First-principles data

Within DD-PBE0 on HSE06 geometries, the Cu–La complex (Cu_i–La_Hf) in monoclinic hafnium dioxide (charge state +1, total spin 1/2, approximate point group C1) is found to have a net spin magnetization summed over all Cu sites of 0.62 electrons, a net spin magnetization summed over all Hf sites of -0.01 electrons, a net spin magnetization summed over all La sites of 0.00 electrons and a net spin magnetization summed over all O sites of 0.39 electrons.